Calculated properties

Cd2AsCl (P3m1), -1.2% isotropic strain within the (0001) plane / DFT (PBE) / unit-cell parameter a 4.454 angstrom / c 7.139 angstrom / crystal density 4.538 g/cc / average nearest-neighbor distance 2.637 angstrom / distance from cadmium to the closest atom in its first coordination shell 2.569 angstrom / maximum first-shell Cd–neighbour separation r_max 2.824 angstrom
InNbZr2H6 (Amm2), at 1.5 gigapascals / rVV10 / unit-cell parameter a 5.866 angstrom / b 3.209 angstrom / c 11.79 angstrom / crystal density 5.929 g/cc / average nearest-neighbor distance 1.975 angstrom / average distance from the In site to its 6 nearest neighbors 2.341 angstrom
Ba2CuO2Te (P4/mmm) / DFT (PBE) / unit-cell parameter a 4.149 angstrom / c 7.991 angstrom / crystal density 6.010 g/cc / average nearest-neighbor distance 2.564 angstrom / distance from barium to the closest atom in its first coordination shell 2.752 angstrom / maximum first-shell Ba–neighbour separation r_max 2.752 angstrom
rhodochrosite (MnCO3) (R-3c) / r2SCAN meta-GGA / unit-cell parameter a 4.774 angstrom / c 15.52 angstrom / crystal density 3.739 g/cc / average nearest-neighbor distance 1.470 angstrom; vs observed: a = 4.768, c = 15.635 Å (rhodochrosite, single crystal, X-ray diffraction), density = 3.6 g/cm³ (rhodochrosite, mean specific gravity of gem material)